| Crystal | Symmetry | System | Theory | Remark | Result |
|---|---|---|---|---|---|
| ordered Hf0.5Zr0.5O2 | Pc | N_O–Sc_Hf complex, polar orthorhombic phase, Hf and Zr in alternate (001) planes, charge +1, spin 1/2, on the O site with 2 Hf and 1 Zr at a mean 2.11 Å, about C1 symmetry, nucleus: O with 1 N at 1.39 Å, 1 Hf at 2.20 Å, 1 Sc at 2.27 Å and 1 Zr at 2.44 Å, 1.39 Å from the atom with the most spin | PBEsol on HSE06 geometries | - | isotropic ¹⁷O hyperfine constant A_iso -4.58 MHz; ¹⁷O dipolar hyperfine coupling T (A∥ = a_iso + 2T) -24.3 MHz; quadrupolar coupling constant χ of oxygen-17 -10.3 MHz; Voronoi atomic spin population ρ 0.143 electrons |
| monoclinic ZrO2 | P21/c | Ca on Zr's site next to Ta on Zr's site, charge 0, spin 1/2, about C1 symmetry, nucleus: O with 3 Zr at 2.06 to 2.23 Å, 2.61 Å from the atom with the most spin | r²SCAN on HSE06 geometries | this charge is never the stable one; in a test radical the isotropic part was over 25% off the all-electron value | isotropic ¹⁷O hyperfine constant A_iso -19.6 MHz; ¹⁷O dipolar hyperfine coupling T (A∥ = a_iso + 2T) -15.4 MHz |
| monoclinic HfO2 | P21/c | Pd on Hf's site, charge -1, spin 1/2, about C1 symmetry, nucleus: O with 2 Hf at 1.99 to 2.06 Å and 1 Pd at 2.22 Å, 2.22 Å from the atom with the most spin | HSE06 hybrid DFT | - | isotropic ¹⁷O hyperfine constant A_iso -93.4 MHz; ¹⁷O dipolar hyperfine coupling T (A∥ = a_iso + 2T) -20.7 MHz; quadrupolar coupling constant χ of oxygen-17 -2.99 MHz; electric field gradient asymmetry parameter 0.35; Voronoi atomic spin population ρ 0.130 electrons; s-projected spin magnetization within the atom's PAW sphere 0.012 electrons |
| theta-Al2O3 | - | N_O–V_O complex, charge 0, spin 1/2, on the O site with 3 Al at a mean 1.83 Å and the O site with 4 Al at a mean 1.93 Å, about Cs symmetry, nucleus: O with 3 Al at 1.76 to 1.88 Å, 3.19 Å from the atom with the most spin, mean of 2 alike | DD-PBE0 on HSE06 geometries | this charge is never the stable one | isotropic ¹⁷O hyperfine constant A_iso -12.6 MHz; ¹⁷O dipolar hyperfine coupling T (A∥ = a_iso + 2T) -2.42 MHz; quadrupolar coupling constant χ of oxygen-17 2.80 MHz; Voronoi atomic spin population ρ 0.029 electrons |
| β-Ga2O3 | C2/m | C on O's site next to Mg on Ga's site, charge +2, spin 1/2, on the O site with 3 Ga at a mean 1.91 Å and the Ga site with 6 O at a mean 2.00 Å, about C1 symmetry, nucleus: O with 1 C at 1.37 Å and 2 Ga at 1.94 to 2.19 Å, 1.37 Å from the atom with the most spin | HSE06 hybrid DFT | - | isotropic ¹⁷O hyperfine constant A_iso -8.51 MHz; ¹⁷O dipolar hyperfine coupling T (A∥ = a_iso + 2T) -15.1 MHz; quadrupolar coupling constant χ of oxygen-17 -6.86 MHz; electric field gradient asymmetry parameter 0.88; Voronoi atomic spin population ρ 0.082 electrons; s-projected spin magnetization within the atom's PAW sphere 0.001 electrons |
| wurtzite ZnO | P63mc | Rh on Zn's site, charge +1, spin 1, about C3v symmetry, nucleus: O with 4 Zn at 1.96 to 1.98 Å, 4.97 Å from the atom with the most spin, mean of 6 alike | DD-PBE0 on HSE06 geometries | - | isotropic ¹⁷O hyperfine constant A_iso -1.49 MHz; ¹⁷O dipolar hyperfine coupling T (A∥ = a_iso + 2T) -0.46 MHz; quadrupolar coupling constant χ of oxygen-17 -0.26 MHz; Voronoi atomic spin population ρ 0.004 electrons |
| antiferrodistortive TiSrO3 | - | Os_Ti defect, charge -1, spin 1/2, about C4h symmetry, nucleus: O with 2 Ti at 1.92 to 1.99 Å and 2 Sr at 2.66 to 2.71 Å, 4.4 Å from the atom with the most spin, mean of 8 alike | HSE06 hybrid DFT | some of the distortion may be the host's own | isotropic ¹⁷O hyperfine constant A_iso -0.30 MHz; ¹⁷O dipolar hyperfine coupling T (A∥ = a_iso + 2T) -0.19 MHz; quadrupolar coupling constant χ of oxygen-17 -1.14 MHz; electric field gradient asymmetry parameter 0.11; Voronoi atomic spin population ρ 0.000 electrons; p contribution to the site's PAW-sphere spin magnetisation 0.001 electrons |
| MgO | - | Sc_Mg–Ti_Mg complex, charge +1, spin 1, about C2v symmetry, nucleus: O with 5 Mg at 2.08 to 2.12 Å and 1 Ti at 2.16 Å, 2.16 Å from the atom with the most spin, mean of 2 alike | HSE06 hybrid DFT | - | isotropic ¹⁷O hyperfine constant A_iso 0.98 MHz; ¹⁷O dipolar hyperfine coupling T (A∥ = a_iso + 2T) -1.14 MHz; Voronoi atomic spin population ρ 0.037 electrons; p contribution to the site's PAW-sphere spin magnetisation 0.009 electrons |
| cassiterite (SnO2) | - | Ga_Sn–Nb_Sn complex, charge +1, spin 1/2, about Cs symmetry, nucleus: O with 1 Ga at 2.17 Å and 2 Sn at 2.19 to 2.21 Å, with the most spin | HSE06 hybrid DFT | - | isotropic ¹⁷O hyperfine constant A_iso -52.9 MHz; ¹⁷O dipolar hyperfine coupling T (A∥ = a_iso + 2T) -132 MHz; quadrupolar coupling constant χ of oxygen-17 -13.3 MHz; electric field gradient asymmetry parameter 0.17; Voronoi atomic spin population ρ 0.904 electrons; s-projected spin magnetization within the atom's PAW sphere 0.013 electrons |
| rutile (TiO2) | - | Al_Ti–Mg_Ti complex, charge 0, spin 1/2, about C1 symmetry, nucleus: O with 3 Ti at 1.92 to 2.03 Å, 2.98 Å from the atom with the most spin | PBEsol on HSE06 geometries | a lower, rearranged state exists | isotropic ¹⁷O hyperfine constant A_iso -3.96 MHz; ¹⁷O dipolar hyperfine coupling T (A∥ = a_iso + 2T) -8.22 MHz; quadrupolar coupling constant χ of oxygen-17 1.28 MHz; Voronoi atomic spin population ρ 0.051 electrons |
| HfSiO4 | I41/amd | F on O's site next to Si on Hf's site, charge 0, spin 1/2, about C1 symmetry, nucleus: O with 2 Si at 1.66 to 1.70 Å and 1 Hf at 2.30 Å, 1.7 Å from the atom with the most spin | PBEsol on HSE06 geometries | - | isotropic ¹⁷O hyperfine constant A_iso -55.4 MHz; ¹⁷O dipolar hyperfine coupling T (A∥ = a_iso + 2T) -7.10 MHz; quadrupolar coupling constant χ of oxygen-17 -4.65 MHz; Voronoi atomic spin population ρ 0.044 electrons |
| rutile GeO2 | P42/mnm | Pd on Ge's site, charge -1, spin 1/2, about C2h symmetry, nucleus: O with 3 Ge at 1.84 to 1.90 Å, 4.4 Å from the atom with the most spin, mean of 2 alike | HSE06 hybrid DFT | - | isotropic ¹⁷O hyperfine constant A_iso -19.1 MHz; ¹⁷O dipolar hyperfine coupling T (A∥ = a_iso + 2T) -1.89 MHz; quadrupolar coupling constant χ of oxygen-17 7.57 MHz; electric field gradient asymmetry parameter 0.07; Voronoi atomic spin population ρ 0.012 electrons; s-projected spin magnetization within the atom's PAW sphere 0.002 electrons |
| InP | - | O_P–Si_In complex, charge +1, spin 1/2, about Cs symmetry, nucleus: O with 1 Si at 1.62 Å and 1 In at 2.27 Å, part of the defect, 3.2 Å from the atom with the most spin | DD-PBE0 on HSE06 geometries | this charge is never the stable one | isotropic ¹⁷O hyperfine constant A_iso -120 MHz; ¹⁷O dipolar hyperfine coupling T (A∥ = a_iso + 2T) -4.55 MHz; quadrupolar coupling constant χ of oxygen-17 -4.66 MHz; Voronoi atomic spin population ρ 0.083 electrons |
| zircon (ZrSiO4) | - | Y_Zr–H_i complex, charge -1, spin 1/2, about C1 symmetry, nucleus: O with 1 Si at 1.61 Å and 2 Zr at 2.18 to 2.20 Å, 2.2 Å from the atom with the most spin | HSE06 hybrid DFT | this charge is never the stable one | isotropic ¹⁷O hyperfine constant A_iso 6.00 MHz; ¹⁷O dipolar hyperfine coupling T (A∥ = a_iso + 2T) -2.17 MHz; Voronoi atomic spin population ρ 0.046 electrons; s-projected spin magnetization within the atom's PAW sphere -0.001 electrons; p contribution to the site's PAW-sphere spin magnetisation 0.003 electrons |
| ZnGaInO4 | P2/m | Li_Zn–F_i complex, Ga and Zn ordered in rows, charge +1, spin 3/2, about C1 symmetry, nucleus: O with 2 Ga at 1.83 to 2.05 Å and 1 Zn at 2.21 Å, with the most spin | PBEsol on HSE06 geometries | - | isotropic ¹⁷O hyperfine constant A_iso -9.26 MHz; ¹⁷O dipolar hyperfine coupling T (A∥ = a_iso + 2T) -24.4 MHz; quadrupolar coupling constant χ of oxygen-17 -5.99 MHz; Voronoi atomic spin population ρ 0.479 electrons |
| hexagonal La2O3 | P-3m1 | Mn on La's site, charge +2, spin 1, about C3v symmetry, nucleus: O with 6 La at 2.46 to 2.86 Å, 5.83 Å from the atom with the most spin, mean of 3 alike | r²SCAN on HSE06 geometries | in a test radical the isotropic part was over 25% off the all-electron value | isotropic ¹⁷O hyperfine constant A_iso -0.55 MHz; ¹⁷O dipolar hyperfine coupling T (A∥ = a_iso + 2T) -0.25 MHz |
| bixbyite In2O3 | - | F_O–Zn_In complex, charge +1, spin 1/2, on the In site with 6 O at a mean 2.19 Å, about C1 symmetry, nucleus: O with 1 Zn at 2.06 Å and 3 In at 2.22 to 2.38 Å, with the most spin | HSE06 hybrid DFT | - | isotropic ¹⁷O hyperfine constant A_iso -46.8 MHz; ¹⁷O dipolar hyperfine coupling T (A∥ = a_iso + 2T) -69.6 MHz; quadrupolar coupling constant χ of oxygen-17 -8.09 MHz; electric field gradient asymmetry parameter 0.15; Voronoi atomic spin population ρ 0.441 electrons; s-projected spin magnetization within the atom's PAW sphere 0.009 electrons |
| α-quartz SiO2 | P3221 | Zr_Si–Li_i complex, charge 0, spin 1/2, about C2 symmetry, nucleus: O with 1 Si at 1.59 Å and 1 Zr at 1.95 Å, 1.95 Å from the atom with the most spin, mean of 2 alike | r²SCAN on HSE06 geometries | in a test radical the isotropic part was over 25% off the all-electron value | isotropic ¹⁷O hyperfine constant A_iso 2.93 MHz; ¹⁷O dipolar hyperfine coupling T (A∥ = a_iso + 2T) -1.47 MHz |